compound, case, theory, remark, "energy of the transition state less that on the clean surface, both relative to the gas [eV]"
decomposition of CH3CH2OH* into CH2CH2OH* and H* over Ru(0001) with MeCp preadsorbed at 1.9 × 10¹⁴ cm⁻², in-plane cell area 1.59 nm², r²SCAN+rVV10//rev-vdW-DF2, the same calculation in rev-vdW-DF2 missed its lab check on clean surfaces' barriers; the clean surface's cell may differ in width, 0.47
the reaction CH3CH(CH3)OH* → CH3CH(CH3)O* + H* on Mo(110) precovered with 1.8 CH2CHCHCH2 per nm², 1.12 nm² cell, RPBE//rev-vdW-DF2, the layer has a lower arrangement that the search missed, 0.30